Calculated properties

[PET-OMat-S (machine-learned potential)] Ti2N2FBr, freestanding sheet, biaxially strained in plane by +0.5%: strain energy per atom = 0.695 meV per atom, mean in-plane stress (σxx + σyy)/2 (negative in compression) = 1.020 N/m
[r²SCAN] InGaAlSb3 [P3m1]: softest optical mode frequency at q = 0 (negative if unstable) = 37.11 cm-1
[PBEsol] B3BiAsSb [#156]: Debye characteristic temperature from elastic data = 438.9 K
[PBE+D3(BJ)] GaInSeS [#156]: lattice parameter along the a axis = 3.810 Å, lattice parameter c = 16.11 Å, crystallographic density Dx = 4.847 g/cm3, average distance from each atom to its closest neighbor = 2.509 Å, minimum first-shell distance around In = 2.517 Å, longest In bond length in the first coordination shell = 2.623 Å